Simulation summary

Calculations on Cs2NpO6 [Immm, orthorhombic] with r²SCAN yield a first-neighbor distance r(O–O) of 1.33 Å, a Np–O nearest-neighbor distance of 1.88 Å and a Cs–O nearest-neighbor distance of 3.03 Å.